formula; symmetry; case; theory; result
Zr3SnO8; Immm; -; MACE-MPA-0 (machine-learned potential); formation energy from the elements -3.04 eV per atom
sodalite-type tetracalcium trialuminate; -; mercury dopant on an aluminum site, 1 in 12; DFT (PBEsol); "calculated largest spacing between adjacent energy levels near the Fermi level 3.036 eV; calculated occupied-unoccupied gap 0.000 eV"